crystal & case & method & remark & bulk energy of the parent phase with respect to monoclinic P21/c bulk [meV per cation] \\
\hline
vacuum-separated HfO2 (100) slab containing 8 cation planes and constructed from the tetragonal structure (space group P42/nmc) & hkl in the 3.6 × 3.6 × 5.2 Å cell setting, 4 H2O/37 Å² adsorbed on each face & r2SCAN on r2SCAN+rVV10 geometries & not checked against measurements & 147.5 \\
vacuum-separated ZrO2 (110) slab containing 6 cation planes and constructed from the tetragonal structure (space group P42/nmc) & indices referred to a 3.6 × 3.6 × 5.2 Å cell, 1 × (2 N substituting for 3 O) per 26 Å² surface cell on each side & HSE06 on r2SCAN+rVV10 geometries & not checked against measurements & 95.3 \\
a free-standing (001) film of 6 cation layers cut from polar orthorhombic (Pca21) Hf0.5Zr0.5O2 & polar axis c, Hf and Zr in alternate planes, with 4 H2O taken up on each face per 26 Å² cell, faces named by its polarization as cut & PBEsol on r2SCAN+rVV10 geometries & not checked against measurements & 55.8 \\